When the (010) facet of RbSn₃Zn (#63) is calculated with r2SCAN, the work function is 2.15 eV.

We ran r2SCAN on the (103) facet of CoSc₂Zn (#123) and found that its work function is 3.59 eV.

When the (210) facet of BGeNi₄ (#11) (non-spin-polarized) is calculated with r2SCAN, the work function is 5.01 eV.

When the (011̄) facet of Na₁₃Pb₂ (#2) is calculated with r2SCAN, the work function is 2.50 eV.

We ran r2SCAN on the (100) facet of Co₂InZr₂ (#127) and found that its work function is 3.67 eV.

When the (110) surface of quaternary Heusler MnCoNiSn (F-43m) is calculated with r2SCAN, the work function is 4.52 eV.

We ran r2SCAN on the (114) facet of In₄Rb (#139) and found that its work function is 3.33 eV.

We ran r2SCAN on the (150) surface of LaNiIn4 (Cmcm) (no spin) and found that its work function is 3.86 eV.